DFT results

r2SCAN+rVV10 gives RbCmSe4 (P4/nbm) an energy of formation of -1.32 eV/atom.

r²SCAN predicts that MnWNb6 (I4/mmm) has an energy of formation of 0.03 eV/atom.

r²SCAN predicts that Ni2Se3 (P-31c) has an energy of formation of -0.32 eV/atom.

r2SCAN+rVV10 gives C4H6EuN3O7 (P3221) an energy of formation of -1.03 eV/atom.